DFT results

solid Ga(C7H13N2)(Me)2 (C7H13N2 has SMILES CN=C(C)C=C(C)[N-]C), molecular crystal, space group Pmmn, 2 formula units per primitive cell, hypothetical packing copied from the Al analogue by rev-vdW-DF2 (remark: this method missed its lab check on differences between like compounds) -> change in zero-point vibrational energy (ZPVE) upon sublimation -4.2 kJ/mol
solid Ir(C6H8)(C5H4Me) (C6H8 has SMILES C1=CCCC=C1), molecular crystal, space group P21/c, 4 formula units per primitive cell by rev-vdW-DF2 (remark: this method missed its lab check on differences between like compounds) -> change in zero-point vibrational energy (ZPVE) upon sublimation -4.2 kJ/mol